* SnSSe in P6₃mc, hexagonal, two-dimensional (2D) nanosheet, 4 layers thick: PET-MAD-S 1.6+D3(BJ) (machine-learned potential) cleavage energy Ecl 0.32 J/m²
* Sc4AlInN6 in Cmmm, (010) surface, 13.4 Å film: PBE mean NN distance 2.146 Å, film thickness (nucleus to nucleus) 11.49 Å, shortest interatomic distance 2.003 Å
* normal spinel SnMg₂O₄: PBE bulk modulus K 140 GPa
* Ni₂CoFe in Pmmm, orthorhombic: EAM (force field) bulk modulus K 162 GPa
* defect chalcopyrite Ga₂ZnS₄, neutral S interstitial, relative to the pure elements, supercell of 35 atoms: LAK (remark: doubtful: it includes the strain energy of another functional's geometry) energy of formation 2.82 eV
* Sn₂Ge₅Si₅ in P3m1, trigonal, neutral Ge vacancy (site 5 of 5), 36-atom supercell: LDA (remark: doubtful: the moment doesn't fit the electron count, so bands are partly filled on this k-mesh) net spin magnetisation per cell 0.649 Bohr magnetons, max. atomic spin moment ms 0.128 Bohr magnetons
* Ru₂SrAs₂ in I4/mmm, tetragonal: r2SCAN density of states N(E) averaged over approximately EF ± 0.2 eV 0.317 states/eV per atom
* 3R-GaSe, two-dimensional (2D) nanosheet, 1-layer-thick film: vdW-DF-cx conduction band minimum below the vacuum level 3.51 eV [expt.: GaSe (phase not stated): electron affinity 3.35 eV]